At the r2SCAN, averaged at 300 K, over all directions level, Ag2ZnSiO4 in P21 shows a mean hole mass of 3.71 mₑ.

According to r2SCAN, averaged at 300 K, over all directions, Ca2OBr2 in #62 has a mean hole mass of 4.81 mₑ.

At the r2SCAN, averaged at 300 K, over all directions level, Na2GeS3 in #14 shows a mean hole mass of 0.99 mₑ.

According to r2SCAN, averaged at 300 K, over all directions, Ag2CdGeS4 in #31 has a mean hole mass of 0.91 mₑ.

According to r2SCAN+rVV10, without spin-orbit coupling, averaged at 300 K, over all directions, AlSiP in P3m1 has a mean hole mass of 0.52 mₑ.

According to r2SCAN, averaged at 300 K, over all directions, beta-GaAlO3 has a mean hole mass of 3.49 mₑ.

According to a calculation of effective masses (r2SCAN on PBE0's structure, without spin-orbit coupling), GeSb2O5 in #36 has a mean hole mass of 2.57 mₑ, a hole mass in the lightest direction of 1.28 mₑ, a hole mass in the heaviest direction of 18.72 mₑ, a density-of-states mass of the holes of 5.04 mₑ, a holes' distance to the next band at their edge of 0.63 eV and a holes' least distance to the next band, among the states near their edge of 0.13 eV.

At the r2SCAN+rVV10, averaged at 300 K level, CdZnInOF5 in #33 shows a mean hole mass of 21.26 mₑ.

At the r2SCAN+U+rVV10, without spin-orbit coupling, averaged at 300 K, over all directions level, Ni2SiO6 in #162 shows a mean hole mass of 1.22 mₑ.

At the r2SCAN, averaged at 300 K, over all directions level, BaCa2MgCd5AsP5 in #8 shows a mean hole mass of 0.49 mₑ.

At the r2SCAN, averaged at 300 K, over all directions level, Na2HgGeS4 in Pmn21 shows a mean hole mass of 1.95 mₑ.

At the r2SCAN+U, averaged at 300 K level, Pb2CoMnO6 in R3 shows a mean hole mass of 2.62 mₑ.

According to r2SCAN+rVV10, averaged at 300 K, tetragonal silver monoiodide in #129 has a mean hole mass of 0.74 mₑ.